Calculated properties

WC gives Ca₂NiCu(112̄0) (R3m, rhombohedral) (slab thickness = 8.1 Å) a work function φ of 2.45 eV.

HSE06 hybrid DFT gives MnTiF₆(001) (Fm3̄m, cubic) (slab thickness = 11.9 Å) an ionisation energy of 8.42 eV.

DFT (PBEsol) gives BaPdAg₂Ga₄ (R3̄m, rhombohedral) an average volume per atom of 20.1 A^3/atom.

HSE06+D3(BJ) predicts that S substituting for Se (site 2 of 4) in Hf2ZrSnSe8 (P2/m) (1 in 16) has a density of states within about 0.4 eV of the Fermi energy of 0.079 states/eV per atom.

DFT (PBEsol) predicts that Cs₂NiH₄(100) (I4/mmm, tetragonal) (slab thickness = 15.2 Å) has an electron affinity χ of 1.93 eV.

DFT (PBEsol) predicts that TaCoAl₂ (P4/mmm, tetragonal) has a density of states within about 0.4 eV of the Fermi energy of 0.452 states/eV per atom.

DFT-LDA gives v_Sn⁰ in Sc₂ZnSnN₄ (Pm, monoclinic) (supercell size: 32 atoms, reference: pure elements) (remark: doubtful: it includes the strain energy of another functional's geometry) an E_form of 7.81 eV.

DFT (PBEsol) predicts that a neutral Sc vacancy (site 3 of 3) in Sc5GaN6 (C2/m) (36-atom cell, from the pure elements) has an E_form of 9.18 eV.

r2SCAN meta-GGA gives a neutral Al vacancy in Ti4GaAlN2 (P-6m2) (32-atom cell) an average nearest-neighbor outward relaxation at the defect site of -0.011 Å and a largest host-atom relaxation distance of 0.051 Å.

EV93 predicts that a two-dimensional crystal of LaHBr₂ (P6₃/mmc, hexagonal) (3L) has an ionisation energy of 6.88 eV.

HSE06 hybrid DFT gives As_O in rhombohedral perovskite LaAlO₃ (substituted fraction x = 1/24) (remark: doubtful: it includes the strain energy of another functional's geometry) a substitution energy E_sub of 10.73 eV.

DFT (PBEsol) predicts that Ca₃AuSn₃Ge₂ (P31m, trigonal) has a density of states within about 0.4 eV of the Fermi energy of 0.402 states/eV per atom.

r2SCAN meta-GGA gives Cu₄Hg₂Ge₂Te₇S (P1, triclinic) a density of 6.507 g cm⁻³, a nearest-neighbor distance averaged over all atoms of 2.520 Å, a lattice parameter along the a axis of 7.017 Å, a unit cell dimension b of 7.297 Å, a unit-cell edge length c of 8.603 Å and a mean nearest-neighbour (NN) distance of sulfur for a coordination number of 4 of 2.423 Å.

mBEEF gives YCuAl (P-62m) a density of states within about 0.4 eV of the Fermi energy of 0.499 states/eV per atom.

HSE06 hybrid DFT gives Pd₃PtIn₄ (Im3̄m, cubic) a density of states within about 0.4 eV of the Fermi energy of 0.297 states/eV per atom, a maximum zone-centre vibrational frequency of the computational cell of 168.1 1/cm and a mixing energy relative to PdIn and PtIn in the Pm3̄m structure of -6.955 meV per atom.

r2SCAN+SOC gives Cᵢ⁰ in HfZrCS (P6̄m2, hexagonal) (periodic cell with 32 atoms) a density of states within about 0.4 eV of the Fermi energy of 0.244 states/eV per atom.

HSE06 hybrid DFT predicts that TaV₄Mo₅ (P4/mmm, tetragonal) (remark: doubtful: it includes the strain energy of another functional's geometry) has an E_form of -0.14 eV atom⁻¹.

r2SCAN meta-GGA gives the (100) surface of OsSbTe (P21/c) (12.1 Å film) a calculated bandgap energy of 0.28 eV.

PET-OMAD-S (machine-learned potential) predicts that Pd₂CuAl (Pmmm, orthorhombic) (remark: doubtful: it relaxed to a cell whose proportions differ from the given one's by over 8%) has an average volume per atom of 13.4 A^3/atom.

mBEEF gives Ba_Cs in CsRb₃Cu₂P₂ (Pm, monoclinic) (substituted fraction x = 1/4) (remark: doubtful: it includes the strain energy of another functional's geometry) a substitution energy E_sub of 0.30 eV.

HSE06 hybrid DFT gives BaFe₂H₆(101̄1) (P6/mmm, hexagonal) (slab thickness = 12.3 Å) (remark: doubtful: it includes the strain energy of another functional's geometry) a surface energy γ of 0.47 J/m².

r2SCAN meta-GGA predicts that Ti₆Ga₂C (P4/mmm, tetragonal) has a lattice parameter along the a axis of 4.127 Å and a unit-cell edge length c of 7.978 Å.

DFT (PBEsol) predicts that WAlN₂(112̄0) (P3m1, trigonal) (slab thickness = 4.5 Å) has an electron affinity χ of 3.55 eV.

N12-SX predicts that YWB₄(010) (Pbam, orthorhombic) (slab thickness = 5.8 Å) (remark: doubtful: the k-mesh, or the interpolation on it, may be too coarse) has a work function φ of 4.14 eV.

DFT (PBEsol) gives MnFe₅Ni₆(100) (C2/m, monoclinic) (slab thickness = 12.2 Å) a total magnetic moment per atom of 1.62 Bohr magnetons per atom.

r2SCAN meta-GGA gives CoPdCuSn (P3m1) a lattice parameter along the a axis of 3.905 Å and a unit-cell edge length c of 4.890 Å.

DFT-LDA predicts that HfTiSi (Pnma, orthorhombic) has a density of states within about 0.4 eV of the Fermi energy of 0.965 states/eV per atom.

PBEsol+DMFT predicts that the (10-10) surface of FeGa2Al6 (P-62m) (6.1 Å film) has a maximum long-time d-shell magnetic moment in the paramagnetic phase of 0.668 μB, a largest unscreened (instantaneous) d-shell local moment of 1.711 μB and a mass enhancement m*/m of 1.439.

r2SCAN+SOC gives the (001) surface of TiAs (P213) (5.0 Å film) (remark: doubtful) a work function φ of 4.50 eV.

DFT (PBEsol) predicts that RhCo₃ (P4/mmm, tetragonal) has an elastic constant C13 of 192.7 GPa, an elastic constant C33 of 299.3 GPa, an elastic constant C44 of 166.2 GPa, a largest atomic spin magnetic moment of 1.682 μB, a Poisson's ratio (Voigt–Reuss–Hill average) of 0.289 and a polycrystalline longitudinal sound velocity of 6.142 km/s.

HSE06 hybrid DFT gives SrCaF₂ (R3̄m, rhombohedral) (remark: doubtful: the average over energy may be far from the value at the Fermi level itself, and can even change the other way) a density of states within about 0.4 eV of the Fermi energy of 0.233 states/eV per atom.

r2SCAN meta-GGA gives S_N in H₆AsNO₄ (I4̄2d, tetragonal) (substituted fraction x = 1/4) (remark: doubtful: the cell's symmetry or starting geometry may have kept it from a lower structure) an average distance from the impurity site to the 4 nearest atoms of 1.785 Å and a change in average atomic volume of 6.715 %.